{"compound": "Ti₃MoRu₃Co intermetallic", "space_group": "P4mm", "system": "(100) biaxial strain, ε = +1%", "method": "r²SCAN", "magnetization M [μB/atom]": 0.26}
{"compound": "Ta2Hf5", "space_group": "C2/m", "method": "PBEsol", "D(E) averaged from about 0.2 eV below to about 0.2 eV above E_F [states/eV per atom]": 1.240}
{"compound": "Lu₂Mn₂O₃Se₂", "space_group": "I4/mmm", "system": "cell parameters taken from Lu₂Fe₂O₃Se₂", "method": "TM", "magnetization M [μB/atom]": 0.81}
{"compound": "γ-Si3N4", "space_group": "Fd-3m", "system": "+1.6% uniaxial strain along [110], other dimensions held", "expt.": "Si3N4 (amorphous): electron mass 0.5 m_e (film, approximate value)", "method": "r²SCAN", "electron effective mass [mₑ]": 0.38}
{"compound": "Na₄TeO₅", "space_group": "I4", "system": "(110) biaxial strain, ε = +1%", "method": "TPSSh", "theoretical electronic band gap [eV]": 2.98}
{"compound": "MnNi₂In₃ intermetallic", "space_group": "P4/mmm", "system": "P = 4.5 GPa", "method": "PBEsol", "V/N [Å3/atom]": 15.0}
{"compound": "Zr₄Al intermetallic", "space_group": "I4/mmm", "method": "PET-OMat-S (machine-learned potential)", "V/N [Å3/atom]": 21.8}
{"compound": "B20 CoSi", "space_group": "P2₁3", "method": "HSE06", "theoretical electronic band gap [eV]": 0.00}